First-principles data

| crystal | symmetry | theory | result |
|---|---|---|---|
| Lu₄Mn | P3̄m1, #164 | DFT (r2SCAN) | density 9.46 g/cm³; E_coh 3.99 eV atom⁻¹; electronic density of states at the Fermi level N(E_F) 1.006 per eV per atom |
| (H2SO4)2(N3S4)(HSO4) | P1 | r2SCAN+D4 | density 1.89 g/cm³; energy relative to the most stable decomposition products 123 meV/atom |